1. K2CaCu2Se4 [C2/m]: r²SCAN+rVV10 enthalpy of formation -1.05 eV/atom
2. Sc6CuSb2 [P-62m]: r²SCAN enthalpy of formation -0.65 eV/atom
3. BiRhSe [P2_13]: r²SCAN enthalpy of formation -0.48 eV/atom
4. Ca2Ir5Ga4 [Fmmm]: r²SCAN enthalpy of formation -0.55 eV/atom